Calculated properties

Crystal	Space group	Case	Method	Remark	Result
CuZn2GaTe4	I-42m	Bi substituting for Te, 1 in 16	DFT (r2SCAN)	-	theoretical widest band gap in the vicinity of the Fermi level 0.898 eV; theoretical energy gap between occupied and unoccupied states 0.000 eV
CrRh	P4/mmm	(110) surface, 5.5 Å film	DFT-LDA	-	N(E) within ~0.2 eV of EF 1.769 states/eV per atom; spin polarization near the Fermi level 31.96 %; largest on-site spin moment 2.790 μ_B
cubic barium gallate	Fd3̄m, cubic	-	DFT (r2SCAN)	-	E_form -2.12 eV per atom
rhombohedral ordered Si₃.₅Ge₁.₅C₂	R3, rhombohedral	-	PET-OMat-S (machine-learned potential)	-	arithmetic mean of the Voigt and Reuss shear moduli 95.97 GPa; polycrystalline Young's modulus (Hill) 229.5 GPa; elastic modulus C11 265.9 GPa; elastic modulus C12 58.97 GPa; elastic modulus C13 46.68 GPa; elastic modulus C33 295.6 GPa
monoclinic Ga₆Al₂P₅As₃	Pm, monoclinic	neutral native P interstitial, 32-atom cell, from the pure elements	PET-OMat-S+D3(BJ) (machine-learned potential)	-	energy of formation 2.75 eV
Ta3TiC3Si	Cm	(010) surface, 6.1 Å film	DFT (r2SCAN)	-	work function Φ 3.99 eV
Zr2AlSi2	C2/c	(010) surface, 5.2 Å film	optB88-vdW	doubtful: the k-mesh, or the interpolation on it, may be too coarse	work function Φ 3.74 eV
Hf2CrB6	P6/mmm	(10-10) surface, 18.4 Å film	DFT (PBEsol)	-	magnetic moment 0.13 μB per atom
alpha-strontium metatantalate	-	In incorporated on the Sr sublattice, 1 in 4	BEEF-vdW	doubtful: the moment doesn't fit the electron count, so bands are partly filled on this k-mesh	total spin moment per cell 0.838 μ_B; largest on-site spin moment 0.370 μ_B
Ru2Rh3Pt4	C2/m	(001) surface, 11.6 Å film	hybrid DFT (HSE06)	doubtful: it includes the strain energy of another functional's geometry	surface energy γ 2.07 J/m^2
(001)-oriented monoclinic Pd₃Ag₂Sn surface	P2/m, monoclinic	20.8 Å film	hybrid DFT (HSE06)	-	N(E) within ~0.2 eV of EF 0.261 states/eV per atom
hexagonal Ti₄N₂PSb	P6̄m2, hexagonal	Se incorporated on the P sublattice, 1 in 4	r2SCAN+rVV10	-	N(E) within ~0.4 eV of EF 0.493 states/eV per atom
RbNa2Au3Bi2	R-3m	Sr substituting for Rb, 1 in 4	vdW-DF	doubtful: it includes the strain energy of another functional's geometry	substitutional energy -0.26 eV
(112̄0)-oriented rhombohedral ordered Cd₀.₂₅Hg₀.₇₅Te surface	R3m, rhombohedral	9.2 Å film	HISS	doubtful: the cells may differ in a second way, such as a distortion that only some of them made, so their differences needn't come from the stated change	electron affinity (EA) 3.95 eV
hexagonal Zr₅CdPb₃	P6₃/mcm, hexagonal	neutral Cd-on-Pb antisite, 36-atom cell, from the pure elements	DFT (r2SCAN)	-	energy of formation 0.98 eV
tetragonal Hf₂TaRu	P4/mmm, tetragonal	-	DFT (r2SCAN)	-	N(E) within ~0.4 eV of EF 0.820 states/eV per atom
trigonal TiTa₂Ru₆Al₃	P3̄m1, trigonal	-	vdW-DF3-opt2	-	N(E) within ~0.4 eV of EF 0.503 states/eV per atom
Ag3Cu2	R-3m	Pb substituting for Ag (next to 12 Ag), 1 in 21	DFT-LDA	-	N(E) within ~0.4 eV of EF 0.291 states/eV per atom
In2Ga3Al3N8	Cm	neutral Al-on-Ga antisite (site 2 of 3), 32-atom cell, from the pure elements	r2SCAN+D4	-	energy of formation -1.88 eV
rhombohedral HgRhF₆	R3̄, rhombohedral	-	r2SCAN+rVV10	-	largest on-site spin moment 0.640 μ_B
ZrV3Mo2N6	P3m1	-	hybrid DFT (HSE06)	-	N(E) within ~0.4 eV of EF 0.364 states/eV per atom; arithmetic mean of the Voigt and Reuss shear moduli 196.0 GPa; polycrystalline Young's modulus (Hill) 495.0 GPa; elastic modulus C11 526.4 GPa; elastic modulus C12 234.0 GPa; elastic modulus C13 216.1 GPa
MoCu3Te4	P-43m	I substituting for Te, 1 in 16	DFT-LDA	doubtful: it includes the strain energy of another functional's geometry	substitutional energy 0.41 eV
tetragonal BeAg₂SiSe₄	I4̄, tetragonal	-	DFT (r2SCAN)	-	E_form -0.48 eV per atom
rhombohedral Cu₂Cr₃SbSe₈	R3̄m, rhombohedral	neutral Cu vacancy, 28-atom cell, from the pure elements	DFT (PBEsol)	-	energy of formation 0.54 eV